First-principles data

We ran r²SCAN on Sc2ZnB6 (Pbam, orthorhombic) and found that its shear modulus is 157 GPa and its Young's modulus is 370 GPa.
We ran r2SCAN+rVV10 on BiMgCdAlTe2 (P63mc) and found that its shear modulus is 17 GPa and its Young's modulus is 44 GPa.